compound	symmetry	functional	remark	E$_{mix}$ (ref. BeMg$_3$Te$_4$ and BeMg$_3$S$_4$, both Cm) [meV atom⁻¹]
BeMg$_3$TeS$_3$	Cm, #8	WC	doubtful: it includes the strain energy of another functional's geometry	71.87